DFT results

Q: What does r²SCAN+rVV10 give for the (001) surface of Sr8Zn4Ta3SbO20F4 in P1?
A: The surface energy per unit area is 1.17 J m-2.

Q: What does r2SCAN meta-GGA give for the (210) surface of In3GaN4 in Pmn21?
A: The surface energy per unit area is 1.50 J m-2.

Task: estimate the r²SCAN+rVV10 result for a (001)-oriented surface of PtTe5 in P2/m (alternative slab cut).
Answer: surface energy per unit area 0.50 J m-2

Task: estimate the r2SCAN meta-GGA result for a (110)-oriented surface of Sc3AsS3 in P41.
Answer: surface energy per unit area 0.58 J m-2

Q: What does r2SCAN meta-GGA give for a (01-15)-oriented surface of Na2Sn(OH)6 in R-3?
A: The surface energy per unit area is 0.30 J m-2.

Task: estimate the r2SCAN meta-GGA result for the (210) surface of ScW2Mo in F-43m.
Answer: surface energy per unit area 2.40 J m-2

Q: What does r2SCAN meta-GGA give for the (112) surface of Ag4MgCd8In3Se15I in Pm?
A: The surface energy per unit area is 0.38 J m-2.

Q: What does r2SCAN meta-GGA give for a (100)-oriented surface of Li4TaSb11O32 in Fmmm?
A: The surface energy per unit area is 0.61 J m-2.

Q: What does r2SCAN meta-GGA give for a (211)-oriented surface of La4Pd6O19 in I23?
A: The surface energy per unit area is 1.29 J m-2.

Q: What does r2SCAN meta-GGA give for a (110)-oriented surface of Nb36O37 in Cmmm?
A: The surface energy per unit area is 2.06 J m-2.

Task: estimate the r2SCAN meta-GGA result for a (31-2)-oriented surface of Co2SiP in C2/m (non-spin-polarized) (remark: perhaps lowered by a distortion).
Answer: surface energy per unit area 1.68 J m-2

Q: What does r2SCAN meta-GGA give for the (111) surface of ScCu24Al7 in Pm-3m?
A: The surface energy per unit area is 1.44 J m-2.

Q: What does r2SCAN meta-GGA give for a (114)-oriented surface of Nd2CuGa3 in Imm2?
A: The surface energy per unit area is 1.24 J m-2.

Task: estimate the DFT (PBEsol) result for a (001)-oriented surface of La2Au in Pnma.
Answer: surface energy per unit area 0.90 J m-2

Q: What does r2SCAN meta-GGA give for the (071) surface of Cr5B4 in Immm?
A: The surface energy per unit area is 2.94 J m-2.

Task: estimate the r2SCAN meta-GGA result for a (2-1-12)-oriented surface of Fe12CN2 in P312.
Answer: surface energy per unit area 1.85 J m-2

Q: What does r2SCAN meta-GGA give for a (311)-oriented surface of NiP in Cmc21 (non-spin-polarized)?
A: The surface energy per unit area is 1.10 J m-2.

Q: What does r2SCAN meta-GGA give for a (100)-oriented surface of Ca4Rh3H12 in Im-3m?
A: The surface energy per unit area is 1.12 J m-2.

Q: What does r2SCAN meta-GGA give for the (331) surface of TaFeRuAl in F-43m (no spin) (remark: may be polar)?
A: The surface energy per unit area is 3.39 J m-2.

Task: estimate the r²SCAN+rVV10 result for a (100)-oriented surface of Mg2GeTe4 in I-4 (remark: perhaps lowered by a distortion).
Answer: surface energy per unit area 0.46 J m-2

Q: What does r²SCAN+rVV10 give for a (0001)-oriented surface of KLaS2 in R-3m?
A: The surface energy per unit area is 0.60 J m-2.

Q: What does r2SCAN meta-GGA give for a (101)-oriented surface of Ni3In6Te in Fmm2 (non-spin-polarized)?
A: The surface energy per unit area is 0.56 J m-2.

Q: What does r2SCAN meta-GGA give for a (111)-oriented surface of L12 Cu3Au in Pm-3m?
A: The surface energy per unit area is 1.33 J m-2.

Task: estimate the r²SCAN+rVV10 result for a (012)-oriented surface of Ag2ZnSnTe2S2 in Fmm2.
Answer: surface energy per unit area 0.41 J m-2

Q: What does r2SCAN meta-GGA give for a (11-21)-oriented surface of ErScNi in P-62m (non-spin-polarized)?
A: The surface energy per unit area is 1.31 J m-2.

Task: estimate the r2SCAN meta-GGA result for a (20-21)-oriented surface of ScGa3Al2 in P-3m1.
Answer: surface energy per unit area 0.88 J m-2

Task: estimate the r2SCAN meta-GGA result for a (100)-oriented surface of Ba2Zr6N9 in P-1.
Answer: surface energy per unit area 0.54 J m-2

Task: estimate the r²SCAN+rVV10 result for a (11-20)-oriented surface of Pd2Bi in P63/mmc (remark: perhaps lowered by a distortion).
Answer: surface energy per unit area 0.92 J m-2

Task: estimate the r2SCAN meta-GGA result for a (111)-oriented surface of MgMo3B8 in C2/m.
Answer: surface energy per unit area 1.82 J m-2

Task: estimate the r2SCAN meta-GGA result for a (10-2)-oriented surface of ZnGaAl2SiN5 in P21.
Answer: surface energy per unit area 2.07 J m-2

Task: estimate the r2SCAN meta-GGA result for the (10-14) surface of Li4BiNb3O12 in R3.
Answer: surface energy per unit area 0.94 J m-2

Task: estimate the r2SCAN meta-GGA result for the (0001) surface of Na3Ti8N12 in P-3m1.
Answer: surface energy per unit area 0.91 J m-2